C interstitial solute at the Sigma 3 (111) symmetric tilt grain boundary with [11̄0] tilt axis in CsCl-type RhAl, 0.61 nm² per solute atom
functional: DFT (PBEsol)
remark: not checked against measurements
ΔE_seg for the preferred segregation site, vs an interstitial site in bulk RhAl (<0 = bound): -2.14 eV

interstitial B at the RhAl(110)/O-terminated α-quartz SiO₂(0001) interface, 1 solute per 1.25 nm², 10:6 surface unit cell match, twist angle 0°, SiO₂ strain 0.9% and -1.1%
functional: RPBE
remark: not checked against measurements; an idealized interface, with no sites tried inside the SiO2; the partner has distorted; a lower structure may exist
ΔE_seg for the preferred segregation site, vs an interstitial site in bulk RhAl (<0 = bound): -4.37 eV